BaCuHgF$_{6}$ in C2; r²SCAN; magnitude of the Cu spin magnetic moment with spin-orbit coupling: 0.76 μ_B; total spin magnetic moment with spin-orbit coupling: 1.00 μB per formula unit
NaUBr$_{6}$ in C2/c; r2SCAN+rVV10; magnitude of the U spin magnetic moment with spin-orbit coupling: 1.10 μ_B
MnCr$_{2}$HfS$_{6}$ in R3; r²SCAN; magnitude of the Mn spin magnetic moment with spin-orbit coupling: 4.18 μ_B; magnitude of the Cr spin magnetic moment with spin-orbit coupling: 2.70 μ_B; total spin magnetic moment with spin-orbit coupling: 1.00 μB per formula unit
RbAcMnSe$_{3}$ in P2$_{1}$/m; r2SCAN+rVV10; magnitude of the Mn spin magnetic moment with spin-orbit coupling: 4.14 μ_B
MnRhSnO6 in P42nm; r2SCAN+U; magnitude of the Mn spin magnetic moment with spin-orbit coupling: 2.65 μ_B; magnitude of the Rh spin magnetic moment with spin-orbit coupling: 0.50 μ_B; total spin magnetic moment with spin-orbit coupling: 2.01 μB per formula unit
AgPuH$_{2}$Br$_{8}$ in P$\bar{1}$; r2SCAN+rVV10; magnitude of the Ag spin magnetic moment with spin-orbit coupling: 0.27 μ_B; magnitude of the Pu spin magnetic moment with spin-orbit coupling: 3.80 μ_B; total spin magnetic moment with spin-orbit coupling: 2.89 μB per formula unit
ZrMnAu$_{6}$ in C2/m; r²SCAN; magnitude of the Mn spin magnetic moment with spin-orbit coupling: 4.35 μ_B; total spin magnetic moment with spin-orbit coupling: 4.36 μB per formula unit
Ba$_{4}$Mn$_{2}$PtO$_{10}$ in Cmce; r2SCAN+U; magnitude of the Mn spin magnetic moment with spin-orbit coupling: 2.47 μ_B
K$_{2}$UPuTe$_{4}$ in P2/m; r2SCAN+rVV10; magnitude of the U spin magnetic moment with spin-orbit coupling: 2.57 μ_B; magnitude of the Pu spin magnetic moment with spin-orbit coupling: 4.90 μ_B; total spin magnetic moment with spin-orbit coupling: 7.76 μB per formula unit
YbRh in Pm-3m; r²SCAN; magnitude of the Yb spin magnetic moment with spin-orbit coupling: 0.45 μ_B; total spin magnetic moment with spin-orbit coupling: 0.47 μB per formula unit
Tl3U3ZrS8 in R-3m; r2SCAN+rVV10; magnitude of the U spin magnetic moment with spin-orbit coupling: 2.26 μ_B; magnitude of the Zr spin magnetic moment with spin-orbit coupling: 0.25 μ_B; total spin magnetic moment with spin-orbit coupling: 8.62 μB per formula unit
lithium ytterbium sulfide in R$\bar{3}$m; r²SCAN; magnitude of the Yb spin magnetic moment with spin-orbit coupling: 0.68 μ_B
Ni4RhPt5 in P4/mmm; r²SCAN; magnitude of the Ni spin magnetic moment with spin-orbit coupling: 0.93 μ_B; magnitude of the Rh spin magnetic moment with spin-orbit coupling: 0.80 μ_B; magnitude of the Pt spin magnetic moment with spin-orbit coupling: 0.38 μ_B; total spin magnetic moment with spin-orbit coupling: 6.05 μB per formula unit
Ba$_{2}$RuIrO$_{6}$ in R$\bar{3}$m; r²SCAN; magnitude of the Ru spin magnetic moment with spin-orbit coupling: 1.18 μ_B; magnitude of the O spin magnetic moment with spin-orbit coupling: 0.10 μ_B
Nb2FeAu in P4/mmm; r²SCAN; magnitude of the Fe spin magnetic moment with spin-orbit coupling: 2.10 μ_B
EuAtCl in Pnma; r2SCAN+rVV10; magnitude of the Eu spin magnetic moment with spin-orbit coupling: 6.87 μ_B; total spin magnetic moment with spin-orbit coupling: 6.98 μB per formula unit
Mg$_{2}$MnI$_{6}$ in P$\bar{3}$1m; r2SCAN+U+rVV10; magnitude of the Mn spin magnetic moment with spin-orbit coupling: 4.62 μ_B
CmAg$_{5}$ in F$\bar{4}$3m; r²SCAN; Cm-site μ$_{spin}$ magnitude (incl. SO coupling): 6.92 μ_B; total spin magnetic moment with spin-orbit coupling: 7.72 μB per formula unit
BaNiReO$_{6}$ in C2; r2SCAN+U; magnitude of the Ni spin magnetic moment with spin-orbit coupling: 0.99 μ_B; total spin magnetic moment with spin-orbit coupling: 1.00 μB per formula unit
URu2Zn in P4/mmm; r²SCAN; magnitude of the U spin magnetic moment with spin-orbit coupling: 0.00 μ_B; magnitude of the Ru spin magnetic moment with spin-orbit coupling: 0.00 μ_B; total spin magnetic moment with spin-orbit coupling: 0.00 μB per formula unit
CsGaUS4 in P21/m; r2SCAN+rVV10; magnitude of the U spin magnetic moment with spin-orbit coupling: 1.83 μ_B
TlCoSbF6 in P3; r2SCAN+U; magnitude of the Co spin magnetic moment with spin-orbit coupling: 2.61 μ_B; total spin magnetic moment with spin-orbit coupling: 3.00 μB per formula unit
Rb3IrO2 in Pnnm; r2SCAN+rVV10; magnitude of the Ir spin magnetic moment with spin-orbit coupling: 0.82 μ_B; magnitude of the O spin magnetic moment with spin-orbit coupling: 0.27 μ_B
Ti$_{2}$InSb$_{3}$ in P$\bar{4}$m2; r²SCAN; magnitude of the Ti spin magnetic moment with spin-orbit coupling: 0.37 μ_B